Compound	Space group	Case	Method	Result
tetragonal CrCo5	P4/mmm	-	PBEsol+DMFT	highest long-lived on-site d-electron moment in the paramagnetic (PM) phase 0.740 Bohr magnetons; largest instantaneous d-shell magnetic moment 2.094 Bohr magnetons; ratio of the quasiparticle effective mass to the band mass 2.048
K2MoCl4Br2	I4/mmm	-	PBEsol+DMFT	highest long-lived on-site d-electron moment in the paramagnetic (PM) phase 1.871 Bohr magnetons; largest instantaneous d-shell magnetic moment 2.288 Bohr magnetons
tetragonal Ta2Mo	P4/nmm	-	PBEsol+DMFT	highest long-lived on-site d-electron moment in the paramagnetic (PM) phase 0.046 Bohr magnetons; largest instantaneous d-shell magnetic moment 1.743 Bohr magnetons; ratio of the quasiparticle effective mass to the band mass 1.024
rhombohedral PdInO2	R-3m	-	PBEsol+DMFT	highest long-lived on-site d-electron moment in the paramagnetic (PM) phase 0.135 Bohr magnetons; largest instantaneous d-shell magnetic moment 0.894 Bohr magnetons; ratio of the quasiparticle effective mass to the band mass 1.497
orthorhombic PtNiGeSi	Pmn21	-	PBEsol+DMFT	highest long-lived on-site d-electron moment in the paramagnetic (PM) phase 0.044 Bohr magnetons; largest instantaneous d-shell magnetic moment 0.986 Bohr magnetons; ratio of the quasiparticle effective mass to the band mass 1.114
orthorhombic PdB	Cmcm	-	PBEsol+DMFT	highest long-lived on-site d-electron moment in the paramagnetic (PM) phase 0.028 Bohr magnetons; largest instantaneous d-shell magnetic moment 0.858 Bohr magnetons; ratio of the quasiparticle effective mass to the band mass 1.037
tetragonal Nb2VAu2	I4/mmm	-	PBEsol+DMFT	highest long-lived on-site d-electron moment in the paramagnetic (PM) phase 0.223 Bohr magnetons; largest instantaneous d-shell magnetic moment 1.814 Bohr magnetons; ratio of the quasiparticle effective mass to the band mass 1.166
ScMn2Si2	I4/mmm	on the lattice of ErMn2Si2	PBEsol+DMFT	highest long-lived on-site d-electron moment in the paramagnetic (PM) phase 1.913 Bohr magnetons; largest instantaneous d-shell magnetic moment 2.590 Bohr magnetons
tetragonal VAu	P4/nmm	under an applied pressure of 16 GPa	PBEsol+DMFT	highest long-lived on-site d-electron moment in the paramagnetic (PM) phase 0.589 Bohr magnetons; largest instantaneous d-shell magnetic moment 1.982 Bohr magnetons; ratio of the quasiparticle effective mass to the band mass 1.571
1T-VSe2	-	(0001)-plane biaxial strain: -1.6%	PBEsol+DMFT	highest long-lived on-site d-electron moment in the paramagnetic (PM) phase 0.553 Bohr magnetons; largest instantaneous d-shell magnetic moment 1.913 Bohr magnetons; ratio of the quasiparticle effective mass to the band mass 1.536
BaRu2C2	I4/mmm	-	PBEsol+DMFT	highest long-lived on-site d-electron moment in the paramagnetic (PM) phase 0.063 Bohr magnetons; largest instantaneous d-shell magnetic moment 1.503 Bohr magnetons; ratio of the quasiparticle effective mass to the band mass 1.086
trigonal HfMoS3Te	P3m1	-	PBEsol+DMFT	highest long-lived on-site d-electron moment in the paramagnetic (PM) phase 0.101 Bohr magnetons; largest instantaneous d-shell magnetic moment 1.751 Bohr magnetons; ratio of the quasiparticle effective mass to the band mass 1.028